First-principles data

formula & symmetry & case & functional & remark & result \\
\hline
amorphous TiO2 with 4.1 OH per nm² & - & reaction O-H* + HfCl4 → O-HfCl3* + HCl at a full inhibitor layer of aniline (bound by aniline + OH* → C6H6N* + H2O; 2.7 per nm²), less one molecule per cell,, 1.46 nm² cell, gas at 10 Pa & transition-state theory on rev-vdW-DF2//r²SCAN+rVV10 & not checked against measurements; one patch of a glass that a learned potential made; with estimated vibrations & Arrhenius activation energy of the reaction from the adsorbed state (250 °C) 0.71 eV; log10 of the rate constant of the reaction from the adsorbed state in s⁻¹ (250 °C) 6.3; log10 of the reverse rate constant in s⁻¹ (250 °C) 12.6; log10 of the reaction probability per collision (250 °C) 0.0 \\
metathesis reaction Pt(CH2CHCH2)2 + SiH2Cl2 → Pt(CH2CHCH2)Cl + SiH2ClCH2CHCH2 in the gas phase & - & - & PW6B95-D3(BJ)//ωB97X-D3(BJ) & not checked against measurements & transition-state enthalpy at 298 K (relative to the separated reactants, singlet path, step 2 of 2) 78.9 kJ/mol \\
silicon carbide & F-43m, No. 216 & substitutional N on the C site at the (111) intrinsic stacking fault, q = +1 & PBEsol on rescaled r²SCAN geometries (VASP) & not checked against measurements; uncertain by about 0.01 eV from the potential step across the fault & segregation energy (on the site nearest the fault plane, negative if bound, from the side of the polar fault on which the guest's energy is lower) 0.181 eV; segregation energy (on the lowest site near the fault, negative if bound, from the side of the polar fault on which the guest's energy is lower) 0.007 eV \\
GaH⁻ + I dissociation channel of electron attachment to an isolated GaHI molecule & - & - & B2GP-PLYP-D3(BJ)//ωB97X-D3(BJ) & not checked against measurements & thermochemical threshold energy at 0 K 1.72 eV \\
methylated amorphous SiO2 with 2.8 Si-CH3/nm² and 1.4 OH/nm² (model of SiOCH) & - & bis(dimethylamino)dimethylsilane adsorbed, 1.45 nm² supercell & transition-state theory on ωB97M-V//r²SCAN+rVV10 & not checked against measurements; one patch of a glass that a learned potential made; the slab may have a lower form & Arrhenius activation energy of molecular desorption (250 °C) 0.81 eV; log10 of the rate constant of molecular desorption in s⁻¹ (150 °C) 8.6; log10 of the rate constant of molecular desorption in s⁻¹ (250 °C) 10.5; log10 of the rate constant of molecular desorption in s⁻¹ (350 °C) 11.7; log10 of the rate constant of molecular desorption in s⁻¹ (450 °C) 12.6 \\
amorphous InGaZnO_x (In/Ga/Zn molar ratio 4/1/1) & - & O atom (bonded to 3 In; 2.82 Å from the defect) at an O vacancy holding one H (charge +1; as H on metal; the missing O was bonded to 3 In and 1 Ga; nearest metals In at 2.1 Å, Ga at 2.2 Å, In at 2.3 Å, In at 2.7 Å and Zn at 3.0 Å) & DFT-r2SCAN & not checked against measurements; a learned potential made the glass; without the cell's charged background, about 0.2 eV higher per unit of positive charge; with the core hole its sign may differ & initial-state O 1s binding-energy shift (relative to its element's mean in the defect-free film) 0.06 eV; initial-state O 1s binding-energy shift (relative to the same atom without the defect) 0.23 eV \\
gas-phase reaction SbCl2(NCO) → SbCl2 + NCO & - & - & CCSD(T)//PBE0-D3(BJ) & not checked against measurements & bond dissociation enthalpy at 298 K 324.5 kJ/mol \\
Ta4N3 & I4/mmm, No. 139 & Al diffusion via vacancies, ordered compound, not a random alloy, X_Ta–V_Ta pair (X = migrating atom) & DFT-r2SCAN & - & Bader charge of Al (in the lowest state) 2.06 e; magnetic moment of Al (in the lowest state) 0.0 μB; relaxation volume (in the lowest state) -6.3 Å³; shortest Al-N distance (in the lowest state) 2.05 Å \\
the gas-phase dissociative ionization e⁻ + MoF5(OH) → MoF4(OH)⁺ + F + 2 e⁻ & - & - & CCSD(T)//ωB97X-D3(BJ) & not checked against measurements; some of this molecule's thresholds have a large triples correction; a structure keeps a stray imaginary mode & thermochemical threshold energy at 0 K 13.05 eV \\
dinickel silicide & Pnma, No. 62 & Cu_Si center & DFT-r2SCAN & - & relaxation volume (192-site supercell) 0.3 Å³; distance from the defect atom to the nearest Ni atom 2.37 Å; displacement of the Cu defect atom from the center of its site 0.11 Å; Bader charge of the Cu defect atom 0.02 e \\
bulk SiGe (F-43m) in which Sn substitutes for 6.25% of the Si (N_Sn = 1.5×10²¹ cm⁻³) & - & ordered alloy phase, periodic dopants in the neutral charge state, undoped r2SCAN lattice vectors, spin-orbit effects omitted & HSE06 on r²SCAN geometries & not checked against measurements & number of free carriers per dopant in the host's bands 0.00; calculated band gap of the undoped host 1.091 eV; calculated gap between the doped cell's filled and empty bands (at the sampled k-points) 1.029 eV \\
sinoite (disilicon dinitride oxide) & - & Fe_Si center, charge 0, spin 2, about C1 symmetry, nucleus: O with 1 Si at 1.62 Å and 1 Fe at 1.77 Å, 1.77 Å from the atom with the most spin & PBEsol on HSE06 geometries & - & isotropic ¹⁷O hyperfine coupling a -7.67 MHz; axial ¹⁷O hyperfine coupling b (A∥ = a + 2b) 3.64 MHz; quadrupole coupling eQVzz/h of ¹⁷O -4.13 MHz; net spin on the atom (in its Voronoi cell) 0.172 electrons \\
short-circuited W(110)/Pca2_1-Hf0.5Zr0.5O2(001)/W(110) heterostructure & - & 8-cation-layer ordered-alloy film, bcc-W electrodes strained to the film lattice, monodomain, sharp interfaces, P relative to cubic fluorite, topmost cation layer fully substituted with Y, 1/2 O vacancies at the top interface per cation in that layer, P pointing toward the top electrode & PBEsol on r²SCAN+rVV10 geometries & not checked against measurements & out-of-plane electric field in the film (negative if it opposes the polarization) -1.9 MV/cm \\
gas-phase reaction Mo2Cl10 → 2 MoCl5 & - & - & rev-vdW-DF2//PBE0-D3(BJ) & not checked against measurements; a ground state's spin is unsure & dissociation enthalpy at 298 K 49.0 kJ/mol \\
the gas-phase dissociative ionization e⁻ + RhH2Cl → RhHCl + H⁺ + 2 e⁻ & - & - & ωB97M-V//ωB97X-D3(BJ) & not checked against measurements; a species has a lower, rearranged form & thermochemical threshold energy at 0 K 16.10 eV \\
amorphous In-Zn-O with In:Zn = 1:2 & - & O atom (bonded to 1 In and 3 Zn at 1.96 to 2.18 Å), non-defective cell, melt-quench realization 1 & LAK on r²SCAN geometries & such values missed their lab check; a learned potential made the glass & quadrupole coupling C_Q of ¹⁷O 1.63 MHz \\
substitutional Ge on the Ta site 3.3 Å below the N-terminated ε-TaN(10-11) surface & - & - & BEEF-vdW on rescaled rev-vdW-DF2 geometries & the same calculation in rev-vdW-DF2 missed its lab check on pure metals & substitution energy (Ge taken from solid Ge, Ta returned to solid Ta) 3.93 eV \\
bare (111) face of copper & - & reaction RuCp2 → C10H9Ru* + H* (by C-H scission; RuCp2 = bis(cyclopentadienyl)ruthenium) at a full inhibitor layer of ethanol (bound by EtOH → C2H5O* + ½ H2; 4.7 per nm²), 1.48 nm² supercell & optB88-vdW//r²SCAN+rVV10 & not checked against measurements; the inhibitors move aside, over an unknown barrier & reaction energy (from the separated reactants to the adsorbed products) 0.69 eV \\
surface reaction PF* → F* + P* on the Si-terminated MnP-type RhSi(011) surface (axes b < a < c) & - & - & rev-vdW-DF2 & this method missed its lab check & activation barrier from the adsorbed reactant 0.39 eV \\
the gas-phase reaction Al(CH3O)Cl2 → Al(HCHO)Cl2 + H & - & - & r²SCAN-D4//PBE0-D3(BJ) & not checked against measurements & reaction enthalpy at 298 K 379.5 kJ/mol \\
amorphous InGaZnO4 generated with a cooling rate of 3 K/ps & - & O atom (bonded to 2 In and 1 Ga; to 2 In and 2 Ga without the defect; 2.38 Å from the defect) at an O vacancy (charge +2; the missing O was bonded to 2 In, 1 Ga and 1 Zn; nearest metals Zn at 2.0 Å, In at 2.4 Å, Ga at 2.6 Å, In at 2.8 Å and Zn at 3.2 Å) & LAK on r²SCAN geometries & such values missed their lab check; a learned potential made the glass; the sign means little, as η is near 1 & quadrupole coupling C_Q of ¹⁷O -3.63 MHz \\
the gas-phase reaction BCl2(NHiPr) → BHCl2 + HN=CMe2 & - & - & transition-state theory on ωB97M(2)//PBE0-D3(BJ) & not checked against measurements & log10 of the high-pressure rate constant in s⁻¹ (200 °C) -12.0; log10 of the high-pressure rate constant in s⁻¹ (300 °C) -7.6; log10 of the high-pressure rate constant in s⁻¹ (400 °C) -4.5 \\
freestanding HfO2 membrane with (111) faces and 5 cation layers, derived from the monoclinic P21/c polymorph & - & 1 O_ads (peroxide)/49 Å² on each face & r²SCAN+rVV10 & not checked against measurements & surface stress along the cell's 7.26 Å edge (positive if tensile) 2.38 N/m; surface stress perpendicular to the cell's 7.26 Å edge (positive if tensile) 4.15 N/m; magnitude of the shear surface stress along the cell's 7.26 Å edge 0.34 N/m \\
vacuum-separated Hf0.5Zr0.5O2 (101) slab containing 8 cation planes and constructed from the non-centrosymmetric orthorhombic structure (space group Pca2_1) & - & c-axis polarization, alternating hafnium and zirconium planes, uptake of 1 OH⁻ per 37 Å² on the positive face and as many H⁺ on the negative face & r²SCAN+rVV10 & not checked against measurements & mean bond length of O bound to 2 cations (at the polarization's positive face) 2.02 Å; mean Bader charge of O bound to 2 cations (at the polarization's positive face) -1.28 e; mean bond length of O bound to 3 cations (at the polarization's positive face) 2.17 Å; mean Bader charge of O bound to 3 cations (at the polarization's positive face) -1.33 e; mean bond length of OH bound to 2 cations (at the polarization's positive face) 2.22 Å; mean Bader charge of OH bound to 2 cations (at the polarization's positive face) -0.70 e \\